Simulation summary

GdRbO2 (R-3m, rhombohedral), (11-20) face, 7.0 Å thick layer by HISS -> IP 4.46 eV
PbVAsO6 (P312), (11-20) surface, 7.5 Å film by DFT (PBEsol) -> IP 6.88 eV
SnPbSe2 (P4/nmm, tetragonal), (101) face, 8.0 Å thick layer by DFT-LDA -> IP 4.57 eV
NpO2F2 (R-3m), sheet, 1 layer by hybrid DFT (HSE06) -> IP 9.63 eV
Ge2ZrF8 (C2/m, monoclinic), atomically thin sheet, 1 monolayer by HISS -> IP 8.22 eV
VTlCs2Se4 (I-42m, tetragonal), (100) face, 12.7 Å thick layer by WC -> IP 5.17 eV
In2GaP2As (I-4m2), (100) surface, 6.1 Å film by DFT (r2SCAN) -> IP 5.20 eV
HfZr2SiC4 (P3m1), (11-20) surface, 5.2 Å film by DFT (r2SCAN) -> IP 3.11 eV